We ran r²SCAN on tetragonal ZnSnP2 (zinc tin diphosphide) [P-4m2] (temperature: 775, phases: crystal) and found that its V_cryst (AIMD, 775 K) is 22.99 Å³/atom.